Computed values

At the PBE phonon scattering with HSE06-matched bands in an energy-diffusion equation level, Al₃InAsP₃ with a thickness of 0.7 µm and a doping concentration of 1 × 10¹⁵ cm⁻³ shows an electron v_d at breakdown of 0.625 10⁷ cm/s.
At the PBE electron-phonon scattering with PBE bands corrected to HSE06, in an energy-diffusion equation level, 16 um 3C-C with 4E15/cm3 doping shows an electron v_d at breakdown of 1.78 10⁷ cm/s.
At the PBE electron-phonon scattering with PBE bands corrected to HSE06, in an energy-diffusion equation level, BN (4H polytype, thickness 10 µm, dopant density 5E+16 cm-3) shows an electron v_d at breakdown of 0.916 10⁷ cm/s.
According to PBE phonon scattering with HSE06-matched bands in an energy-diffusion equation, Ga₄As₃P with a thickness of 0.65 µm and a doping concentration of 1 × 10¹⁵ cm⁻³ has an electron v_d at breakdown of 0.559 10⁷ cm/s.